Task: estimate the DFT (r2SCAN) result for Cd3Sb2O6 [Pbam, orthorhombic].
Answer: E_form -1.31 eV/atom

Task: estimate the DFT (r2SCAN) result for Mg3In2Si3O12 [Pnma, orthorhombic].
Answer: E_form -2.75 eV/atom

Q: What does DFT (r2SCAN) give for LuZn(PO4)(SO4) [I-4m2, tetragonal]?
A: The E_form is -2.34 eV/atom.

Task: estimate the DFT (r2SCAN) result for Ta3Tl2C2 [P6_3/mmc, hexagonal].
Answer: E_form -0.32 eV/atom

Q: What does r²SCAN+rVV10 give for Ba2La2Zn13 [I4/mmm, tetragonal]?
A: The E_form is -0.27 eV/atom.

Q: What does DFT (r2SCAN) give for Mg18Mo18N35 [P3m1, trigonal] (NM calculation)?
A: The E_form is -1.04 eV/atom.

Q: What does r²SCANh give for Ca8In2O11 [Cmcm, orthorhombic]?
A: The E_form is -2.87 eV/atom.

Q: What does DFT (r2SCAN) give for KCaInI4 [Pnma]?
A: The E_form is -1.42 eV/atom.

Task: estimate the r²SCAN+rVV10 result for monoclinic thallium gallium diselenide.
Answer: E_form -0.67 eV/atom

Q: What does DFT (r2SCAN) give for Sr3LaH9 [P3m1]?
A: The E_form is -0.66 eV/atom.

Task: estimate the DFT (r2SCAN) result for TaO [Pm-3m].
Answer: E_form -2.16 eV/atom

Q: What does r²SCANh give for BaSiP2 [C2/c, monoclinic]?
A: The E_form is -0.85 eV/atom.